Computed values

Compound	Symmetry	Case	Method	Surface energy per unit area [J/m^2]
(114) Au₂Ta₃ surface	I4/mmm, no. 139	-	r2SCAN+rVV10	2.67
Fe(NO3)2	Pbca	(012) surface	r2SCAN+U+rVV10	0.37
(110) WSc₄Lu₂N₈ surface	Imm2, no. 44	-	r²SCAN	2.21
(116) Re₂Ta surface	I4/mmm, no. 139	-	r²SCAN	3.23
(331̄) AlB₂P₃ surface	Cc, no. 9	-	r²SCAN	1.26
(112) Al₄Fe₃Mn surface	I4/mmm, no. 139	-	r²SCAN	1.86
(110) cubic antiperovskite BiCa₃N surface	-	-	r²SCAN	0.99
(010) W₄TiC₅ surface	Amm2, no. 38	-	r²SCAN	2.96